{"compound": "Sn2Si5C2Ge5", "space_group": "P1", "system": "neutral Ge-on-Si antisite (site 3 of 5), 28-atom cell, from the pure elements", "method": "PBEsol", "formation energy E_f [eV]": 0.3}